DFT results

VW intermetallic (Pm-3m) / DFT (PBEsol) / density 13.70 g/cm³ / mean distance to the nearest neighbour 2.644 Å
CsCl-type ruthenium monosilicide, (001) biaxial strain, ε = -2% / DFT (PBEsol) / density 8.904 g/cm³ / mean distance to the nearest neighbour 2.502 Å / shortest distance from Si to its first shell of neighbours 2.502 Å / longest distance from Si to its first shell of neighbours 2.502 Å / strain normal to the (001) plane 1.269 %; vs experiment: unstrained RuSi (β, B2, Pm-3m): density 8.5 g/cm³
Ru4CSi3 (R3) / DFT (PBEsol) / density 8.416 g/cm³ / mean distance to the nearest neighbour 2.191 Å / lattice constant a 6.714 Å / lattice constant c 7.589 Å / mean distance from the C site to its 13 nearest neighbours 2.673 Å
zirconium tantalum nitride ZrTaN2 (P-6) / DFT (PBEsol) / density 10.46 g/cm³ / mean distance to the nearest neighbour 2.155 Å / lattice constant a 5.276 Å / lattice constant c 5.929 Å / mean distance from the Ta site to its 6 nearest neighbours 2.167 Å
PbCaNbSnO6 (F-43m) / DFT (PBEsol) / density 6.966 g/cm³ / mean distance to the nearest neighbour 2.174 Å / lattice constant a 8.088 Å / mean distance from the Nb site to its 6 nearest neighbours 1.996 Å
CoNi2Fe2 (I4/mmm) / DFT (PBE) / density 8.397 g/cm³ / mean distance to the nearest neighbour 2.433 Å / lattice constant a 2.912 Å / lattice constant c 13.43 Å / mean distance from the Fe site to its 8 nearest neighbours 2.453 Å
Na (sodium) (C2/m) / DFT (PBEsol) / density 1.051 g/cm³ / lattice constant a 6.457 Å / lattice constant b 3.718 Å / β of the conventional cell 103.7 °; vs experiment: Na (bcc, Im-3m): density 0.9712 g/cm³ (293 K)
hcp Y (P63/mmc) / DFT (PBEsol) / density 4.731 g/cm³ / mean distance to the nearest neighbour 3.476 Å / lattice constant a 3.595 Å / lattice constant c 5.575 Å / mean distance from the Y site to its 12 nearest neighbours 3.536 Å; vs experiment: density 4.5 g/cm³ (hcp, 293 K), a = 3.647, c = 5.731 Å (α, hcp)
barium tin titanium oxide Ba2SnTiO6 (Fm-3m), uniaxially strained by -2% along [001] / DFT (PBEsol) / density 6.737 g/cm³ / mean distance to the nearest neighbour 2.150 Å / shortest distance from Sn to its first shell of neighbours 2.042 Å / longest distance from Sn to its first shell of neighbours 2.092 Å / mean transverse strain 0.538 %
LaPt5 intermetallic (P6/mmm) / DFT (PBEsol) / density 16.84 g/cm³ / mean distance to the nearest neighbour 2.756 Å / lattice constant a 5.382 Å / lattice constant c 4.380 Å / mean distance from the Pt site to its first shell of neighbours 2.687 Å; vs experiment: a = 5.386, c = 4.378 Å (Cu5Ca type)
CSn2N4 (Pm) / DFT (PBE) / density 5.518 g/cm³ / mean distance to the nearest neighbour 1.778 Å / lattice constant a 7.755 Å / lattice constant b 3.304 Å / lattice constant c 7.762 Å / β of the conventional cell 112.4 °
Ca3SSe2 (P-6m2), ordered, space group P-6m2, 25% unlike pairs / DFT (PBE) / density 3.346 g/cm³ / mean distance to the nearest neighbour 2.926 Å / lattice constant a 4.102 Å / lattice constant c 21.13 Å